Calculated properties

amorphous indium-zinc oxide (5:1 In:Zn), O atom (bonded to 2 In and 1 Zn; 3.56 Å from the defect) at interstitial H (charge -1; as a hydroxyl; nearest metals Zn at 2.2 Å, In at 2.4 Å, In at 2.5 Å, In at 2.7 Å and In at 3.1 Å) | HSE06 on r²SCAN geometries (remark: such values missed their lab check; a learned potential made the glass; the structure isn't a minimum in HSE06; it may ionize in a larger cell; metals trap two of the electrons, and in HSE06 such forms are almost never as stable as charge +1; includes a lasting rearrangement of the glass) | ¹⁷O quadrupolar coupling constant C_Q: 5.84 MHz
wurtzite GaN, Cu at the Ga position (Cu_{Ga}), charge -2, atom: N with 3 Ga at 1.88 Å and 1 Cu at 2.08 Å, 2.1 Å from the defect | HSE06 ΔSCF on r²SCAN geometries (remark: such values missed their lab check) | EB(N 1s) − EB(N 1s, perfect crystal): -1.67 eV
reaction Zr(N(CH3)2)(Cp)* → Zr(Cp)* + N(CH3)2* on Al-terminated D023-ZrAl3(110) | optB88-vdW//rev-vdW-DF2 (remark: the same calculation in rev-vdW-DF2 missed its lab check; the barrier may be too low, as DFT didn't follow the whole path) | intrinsic activation energy of the surface step, from the adsorbed reactant: 0.99 eV
beta-Ga2O3 in C2/m, H–Zn complex (H_{i}–Zn_{Ga}), charge +1, spin 1/2, on the Ga site with 4 O at a mean 1.84 Å, about C1 symmetry, nucleus: Ga with 4 O at 1.81 to 1.86 Å, 3.3 Å from the atom with the most spin | HSE06 | ⁶⁹Ga nuclear quadrupole coupling eQV_zz/h: -25.4 MHz | nuclear quadrupole coupling asymmetry η: 0.35 | Voronoi spin population of the atom: -0.002 electrons | local s-channel spin population (PAW-sphere projection): -0.002 electrons | p-orbital spin population in the atom's PAW sphere: -0.002 electrons | Nd↑ − Nd↓ in the atom's PAW sphere: 0.001 electrons
gaseous Cr(CO)5(SMe2), name: pentacarbonyl(dimethyl sulfide)chromium | binary-encounter-Bethe (BEB) theory on Hartree-Fock orbitals with an ωB97M-V threshold (remark: not checked against measurements; its ionization threshold is unsure) | Maxwellian electron-impact ionization rate coefficient at Te = 2 eV: 9.2e-16 m³/s | Maxwellian electron-impact ionization rate coefficient at Te = 3 eV: 5.2e-15 m³/s | Maxwellian electron-impact ionization rate coefficient at Te = 5 eV: 2.8e-14 m³/s | Maxwellian electron-impact ionization rate coefficient at Te = 10 eV: 1.5e-13 m³/s
epi-Si0.5Ge0.5 on (001) Si with no strain relaxation, Ge atom (bonded to 3 Si at 2.37 to 2.40 Å and 1 Ge at 2.44 Å; 3.9 Å from the defect's centre; 4.9 Å into the Si0.5Ge0.5 from the interface) at a Ge vacancy (charge 0; 2.1 Å into the Si0.5Ge0.5 from the interface) in a stack | HSE06 ΔSCF (remark: atoms' shifts narrowly missed their lab check; one small model of the interface) | Ge 2p chemical shift relative to the same atom in the absence of the defect: -0.09 eV
a-SiO2 (4.1 OH/nm²), band of the bend of OH bonded to Si (mixed with the Si-O stretch of OH bonded to Si; motion of the slab's own bonds; the 2nd highest in wavenumber of 3 such; one mode per cell) at the reacting site before the step O-H* + (O)2Hf(C5H5)(NMe2)* → (O)3Hf(C5H5)* + HNMe2 (earlier: HfCp(NMe2)3 binds at O-H and loses NMe2 as HNMe2, then the grafted group loses NMe2 as HNMe2 to another O-H), 1.5 nm² cell | rev-vdW-DF2 (remark: such values missed their lab check in r2SCAN+rVV10; one small patch, and a learned potential made the glass) | harmonic wavenumber: 1044 cm-1
amorphous In-Ga oxide (In:Ga = 2:1), O atom (bonded to 3 In and 1 Ga at 1.85 to 2.38 Å), defect-free, quenched sample 7 | r²SCAN with semicore states (remark: such values missed their lab check; a learned potential made the glass) | ¹⁷O quadrupolar coupling constant C_Q: 3.17 MHz
SiCl on Mo3Si(110) with Si termination and an O precoverage of 11.8 per nm², 1.35 nm² cell | rev-vdW-DF2 (remark: the surface itself rearranges; the layer rearranges into a higher form than its reference, and a lower one may exist; an adsorbed state may be short-lived; the layer has a lower arrangement that the search missed) | shortest adsorbate-surface Si-Si bond length: 2.48 Å | d_min(Si–Mo), adsorbate Si to surface Mo: 2.49 Å | Si–Cl bond distance in the adsorbate: 2.06 Å
Ta2AlC in P63/mmc, migration of the Sn interstitial | RPBE on r²SCAN geometries (remark: not checked against measurements) | migration barrier within the (001) plane: 1.05 eV | upper limit on the migration energy for diffusion in all three dimensions: 10.20 eV | transition-state solution energy of Sn, highest saddle, vs. elemental bulk Sn: 3.91 eV
Si3N4(0001) (β phase, NH2: 6.0 nm⁻², NH: 6.0 nm⁻²), C atom (in a molecule with no bond to the surface; bonded to 2 O and C) of intact adsorbed tBuCOOH, coverage 0.67 per nm² | r²SCAN ΔSCF on r²SCAN+rVV10 geometries (remark: not checked against measurements) | initial-state part of the C 1s shift (relative to C bonded to 2 O and C in gaseous tBuCOOH): -0.97 eV
4H-SiC, La at the C position (La_{C}), 4H polytype, hexagonal (h) C site, charge +2, 1 unpaired electron, La relaxed off the site, no free-carrier scattering, 1e20 defects/cm³ | HSE06 (partly with r²SCAN force constants) + T-matrix and Boltzmann transport (remark: the same calculation in r2SCAN missed its lab check on dopants that give free carriers; the defect's scattering is probably a little low; leaves out scattering by the defect's spin or reorientation; from a small supercell, whose images affect the defect strongly) | mode-averaged phonon-defect scattering rate at 2 THz with only the interatomic force constants (IFCs) perturbed: 0.44 ns⁻¹ | mode-averaged phonon-defect scattering rate at 3 THz with only the interatomic force constants (IFCs) perturbed: 2.6 ns⁻¹ | mode-averaged phonon-defect scattering rate at 4 THz with only the interatomic force constants (IFCs) perturbed: 11 ns⁻¹ | mode-averaged phonon-defect scattering rate at 6 THz with only the interatomic force constants (IFCs) perturbed: 170 ns⁻¹ | mode-averaged phonon-defect scattering rate at 8 THz with only the interatomic force constants (IFCs) perturbed: 230 ns⁻¹ | mode-averaged phonon-defect scattering rate at 12 THz with only the interatomic force constants (IFCs) perturbed: 180 ns⁻¹
clean AlN(10-10) slab, surface Al atom (bonded to 3 N, and to Cl of the adsorbate; 0.1 Å above the adsorbate-free surface's top heavy atom) beside reacted Cl2 (split into Cl (on Al) and Cl (on N)), coverage 1.08 per nm² | PBEsol ΔSCF on r²SCAN+rVV10 geometries (remark: its lab check passed, but had no case like this; other products may be lower) | Al 2p3/2 chemical shift referenced to the substrate's own Al 2p3/2 line: 1.01 eV
baddeleyite-type HfO2, Sn–Sn complex (Sn_{Hf}–Sn_{Hf}), charge -1, spin 1/2, about C1 symmetry, nucleus: O with 3 Hf at 2.14 to 2.19 Å and 1 Sn at 2.30 Å, 2.3 Å from the atom with the most spin | DD-PBE0 on HSE06 geometries (remark: this charge is never the stable one) | a_iso(¹⁷O): -108 MHz | anisotropic part b of the ¹⁷O hyperfine interaction (A∥ = a_iso + 2b): -13.3 MHz | nuclear quadrupole coupling constant of ¹⁷O: -0.95 MHz | Voronoi spin population of the atom: 0.100 electrons
m-ZrO2, N–C complex (N_{O}–C_{O}), charge +2, at a 3-fold site of O, C1 symmetry, local vibrational mode: the only one, mainly a stretch of N-C | PBEsol at r²SCAN's lattice (remark: its lab check passed, but had no case like this) | harmonic wavenumber: 1709 cm-1
ordered Hf0.5Zr0.5O2 in Pc, Ta–Sc complex (Ta_{Hf}–Sc_{Hf}), polar orthorhombic phase, Hf and Zr in alternate (001) planes, charge -1, spin 1/2, about C1 symmetry, nucleus: Ta with 7 O at 2.04 to 2.28 Å, part of the defect and with the most spin | HSE06 | Voronoi spin population of the atom: 0.692 electrons | local s-channel spin population (PAW-sphere projection): 0.082 electrons | p-orbital spin population in the atom's PAW sphere: 0.001 electrons | Nd↑ − Nd↓ in the atom's PAW sphere: 0.689 electrons | f component of the site's PAW-sphere spin magnetisation: 0.001 electrons
Br-doped InGaZnO4 (R3m, 6.25% of O sites substituted, 3.1×10²¹ cm⁻³), crystal with Ga and Zn in separate layers, periodic array of neutral dopants, site beside 1 Ga and 3 Zn, at the undoped r2SCAN lattice, site symmetry 3m, no spin-orbit coupling | r2SCAN (remark: the same calculation in HSE06 missed its lab check; the structure may be peculiar to so small a cell) | BM shift (undoped host, RBA, same electron density n): 1.984 eV | optical effective mass of the undoped host in the rigid-band approximation at the same electron concentration: 0.659 m_e | unscreened plasma energy Ep for an equal density of conduction electrons in the frozen band structure of the undoped crystal: 2.53 eV
amorphous In-Zn oxide (In:Zn = 2:1), Zn atom (bonded to 4 O; 3.42 Å from the defect) at interstitial H (charge -1; as a hydroxyl; nearest metals Zn at 2.3 Å, In at 2.5 Å, In at 2.7 Å, In at 2.8 Å and In at 2.9 Å) | LAK on r²SCAN geometries (remark: such values missed their lab check; a learned potential made the glass; it may ionize in a larger cell; metals trap two of the electrons, and in HSE06 such forms are almost never as stable as charge +1) | C_Q(⁶⁷Zn): 25.3 MHz
monocation [Mn(C2H7O7P2)(H2O)4]⁺ in water solution, octahedral, sextet, ligand bound by 2 phosphoryl O, protonated at alcohol O and phosphoryl O ×3; ligand, in any protonation state: 1-hydroxyethane-1,1-diphosphonate | B3LYP-D4/C-PCM with no outer waters | largest harmonic vibrational wave number ν̃: 3834 cm-1
wurtzite AlN with Zr on 6.25% of the cation sites and compensating vacancies on 2.08% of the cation sites, (0001) film at -2% biaxial strain, one quasi-random Al44Zr3N48 cell, uniform polarization reversal through the layered hexagonal structure | r2SCAN (remark: the same calculation in r2SCAN+rVV10 missed its lab check; real films switch at far lower fields) | intrinsic coercive field from the maximum slope of the switching path, forward: 38.6 MV/cm | Ec,int from the path's maximum slope, backward direction: 38.7 MV/cm
amorphous indium gallium zinc oxide with an atomic ratio of In:Ga:Zn = 1:3:2, Zn atom (bonded to 4 O; 2.97 Å from the defect) at an O vacancy holding one H (charge +1; as H on metal; the missing O was bonded to 1 Ga and 3 Zn; nearest metals Zn at 1.9 Å, Zn at 1.9 Å, Ga at 2.4 Å, Zn at 3.0 Å and Ga at 3.4 Å) | r2SCAN (remark: not checked against measurements; a learned potential made the glass; without the cell's charged background, about 0.2 eV higher per unit of positive charge; with the core hole its sign may differ) | initial-state Zn 1s core-level binding energy shift relative to the Zn average in the defect-free film: 0.06 eV | initial-state zinc 1s core-electron binding energy minus that of the same atom without the defect: 0.08 eV
clean (111) surface of rhodium, N atom (in C2H6N; bonded to 2 C, and to 2 Rh of the surface) of the adsorbed product of the step SiMe3* → SiMe2* + Me* (earlier: SiMe3(NMe2) dissociates at its bond to NMe2), coverage 1.01 per nm² | PBEsol ΔSCF on r²SCAN+rVV10 geometries (remark: its lab check passed, but had no case like this; the product may have lower forms) | N 1s core-level binding energy relative to EF (calibrated against one experimental peak): 398.64 eV
monoclinic (P21/c) HfO2 with Mg on 6.25% of the cation sites and compensating vacancies on 3.12% of the O sites, clamped to the polar phase's (111) plane at -2% biaxial strain, in its own lowest orientation, one quasi-random Hf30Mg2O62 cell | r²SCAN+rVV10 (remark: not checked against measurements; the monoclinic phase is strongly distorted) | short lattice constant of the pseudocubic cell: 5.036 Å | intermediate pseudo-cubic cell parameter: 5.120 Å | longest pseudocubic lattice parameter: 5.282 Å
an extra H atom in amorphous W36Si14N50, in one cell, at the highest saddle of the easiest endless path, with nearby atoms Si 1.63, W 1.76, N 2.09 Å away, without zero-point energy | RPBE on rescaled r²SCAN geometries (remark: not checked against measurements; for H in metallic glasses such barriers are mostly above the measured ones; a learned potential made the glass) | Ea,perm (per atom, vs. H2 gas): 1.33 eV | diffusion activation energy ED: 1.56 eV